DFT results

According to r2SCAN+rVV10, NaPuCl₅ [C2/c, monoclinic] has a hole mass (at 2° from the normal to the ab plane) of 1.0 m_e and a hole mass (at 2° from a) of 4.1 m_e.